DFT results

Calculations on a Li–vacancy defect pair (Li_{Mg}–V_{Mg}) in B1 magnesium oxide (charge -1, spin 1, about C2v symmetry, nucleus: O with 5 Mg at 2.02 to 2.07 Å, 3.06 Å from the atom with the most spin, mean of 2 alike) with PBEsol on HSE06 geometries yield a ¹⁷O isotropic hyperfine coupling constant of -2.46 MHz, an anisotropic ¹⁷O hyperfine coupling constant b (A∥ = a + 2b) of -6.93 MHz, an eQV_zz/h at the ¹⁷O nucleus of 1.08 MHz and a N↑ − N↓ in the atom's Voronoi cell of 0.107 electrons.

With PBEsol on HSE06 geometries, we obtain for F on O's site next to Y on Ge's site in α-quartz GeO2 [P3121] (charge +1, spin 1/2, about C1 symmetry, nucleus: O with 1 Ge at 1.71 Å and 1 Y at 2.05 Å, 2.85 Å from the atom with the most spin) a ¹⁷O isotropic hyperfine coupling constant of -9.96 MHz, an anisotropic ¹⁷O hyperfine coupling constant b (A∥ = a + 2b) of -18.3 MHz, an eQV_zz/h at the ¹⁷O nucleus of -4.87 MHz and a N↑ − N↓ in the atom's Voronoi cell of 0.120 electrons.